DFT results

Calculations on TlPdF3 in Fd-3m with r²SCAN yield a magnetic moment of 0.00 Bohr magnetons per atom. With r²SCAN, we obtain for Li3TeF in Pm-3m a magnetic moment of 0.00 Bohr magnetons per atom.